Computed values

Nb2C(11-20) (P-3m1), film thickness 4.7 Å by PBE => work function 3.42 eV
Cu3Ni2(100) (C2/m), film thickness 10.8 Å by LDA => work function 5.18 eV
ordered NiGe0.5Si0.5(110) (Pmm2), film thickness 9.0 Å by LDA => work function 4.78 eV
VNb3N4(11-20) (P-6m2), film thickness 5.8 Å by PBE => work function 3.45 eV
NbTiN2(11-20) (P-6m2), film thickness 4.4 Å by PBE => work function 3.74 eV
Pt(001) (Fm-3m), film thickness 6.0 Å by rVV10 => work function 5.91 eV [experiment: Pt (Fm-3m): work function 5.36 eV (approximate value)]
NbTa2C3(001) (Immm), film thickness 14.2 Å by PBEsol => work function 4.21 eV
Mo3CrN4 (P-3m1), (10-10) surface, 12.3 Å film by PBE (remark: doubtful) => work function 4.77 eV
MoP(11-20) (P-6m2), film thickness 6.5 Å by optB86b-vdW => work function 4.76 eV
Pt2GeSi (P21/m), (010) surface, 3.6 Å film by LDA => work function 5.04 eV
L12 Ni3Mn(111), film thickness 8.2 Å by RPBE => work function 4.59 eV
AlAu(010) (P21/m), film thickness 3.5 Å by PBE => work function 4.18 eV
CuNi(100) (C2/m), film thickness 8.1 Å by PBEsol => work function 5.18 eV
Al4GaP2Sb3(11-20) (R3m), film thickness 6.2 Å by PBEsol => work function 5.01 eV
NiSi2 (P-3m1), (0001) surface, 21.2 Å film by PBE => work function 5.52 eV [experiment: NiSi2 (Fm-3m): work function 5.03 eV]
Li2Sn5 (P4/mbm), (100) surface, 15.3 Å film by r²SCAN => work function 3.77 eV
ordered Hf0.5Ti0.5N(100) (P4/nmm), film thickness 4.7 Å by PBE => work function 3.50 eV
CaSb2(010) (P21/m), film thickness 8.6 Å by WC (remark: doubtful) => work function 3.55 eV
Ti2ZrN3(001) (Immm), film thickness 9.3 Å by PBE => work function 3.35 eV
WP2(010) (Cmc21), film thickness 22.3 Å by PBE => work function 4.98 eV
TaWSe4, Fe substituting for Ta in a sheet, 1 in 6 by r²SCAN (remark: doubtful) => work function 5.38 eV
Pt2Mo-type Ni2V(001) (Immm), film thickness 11.3 Å by PBEsol => work function 5.02 eV
ordered Hf0.5Ti0.5Si(110) (P21/m), film thickness 15.1 Å by r²SCAN => work function 3.34 eV
HfN(10-10) (P63/mmc), film thickness 8.1 Å by r²SCAN => work function 3.97 eV [experiment: HfN (Fm-3m): work function 3.7 eV]